Simulation summary

We ran ωB97X-D3(BJ) on gaseous SiCl3(O2CH)⁺ (doublet, cation of: trichloro(formato)silane) and found that its minimum Cl-Si-O angle is 51 °, its widest Cl–Si–O angle is 122 ° and its bond angle ∠(O–Si–O) is 47 °.